DFT results

At the ωB97M-V/SMD//B3LYP-D4 level, the first transition structure for scission of the In-N bond of In(OH)<sub>2</sub>(H<sub>2</sub>O)-NHIn(OH)<sub>2</sub>(H<sub>2</sub>O), a molecular model of InN, by the F⁻ ion in water (3 further explicit waters, etchant at 1 mol/L, a path on which the metal first binds the new group; at this point: In-F forms) shows a In-N Wiberg bond order (bond to the leaving group) of 0.50, an intrinsic atomic orbital charge on the central In of 1.58 e, an intrinsic atomic orbital charge on the leaving N of -1.01 e and a In-F Wiberg bond order (forming bond) of 0.08.
At the ωB97M-V/SMD//B3LYP-D4 level, the first transition state in the aqueous cleavage of the In-N bond of [In(OH)3-NH2]⁻ (a cluster model of InN in an alkali) by H3PO4 (3 further explicit waters, etchant at 1 mol/L, a path on which the metal first binds the new group; at this point: In-O forms) shows a In-N Wiberg bond order (bond to the leaving group) of 0.37, an intrinsic atomic orbital charge on the central In of 1.56 e, an intrinsic atomic orbital charge on the leaving N of -0.81 e and a In-O Wiberg bond order (forming bond) of 0.07.
At the ωB97M-V/SMD//B3LYP-D4 level, the transition state in the aqueous cleavage of the In-N bond of In(OH)F(H2O)-NHIn(OH)2(H2O) (a cluster model of InN) by acid hydrolysis with H3O⁺ (3 further explicit waters, etchant at 1 mol/L, hydrolysis; at this point: In-N breaks and 2 H transfers) shows a In-N Wiberg bond order (bond to the leaving group) of 0.10, an intrinsic atomic orbital charge on the central In of 1.64 e and an intrinsic atomic orbital charge on the leaving N of -1.01 e.
According to ωB97M-V/SMD//B3LYP-D4, the second transition state in the aqueous cleavage of the In-N bond of In(OH)2(H2O)-NHIn(OH)2(H2O) (a cluster model of InN) by H2O2 (keeping its O-O bond) (3 further explicit waters, etchant at 1 mol/L, a path on which the metal first binds the new group; at this point: In-N breaks) has a In-N Wiberg bond order (bond to the leaving group) of 0.13, an intrinsic atomic orbital charge on the central In of 1.55 e and an intrinsic atomic orbital charge on the leaving N of -1.01 e.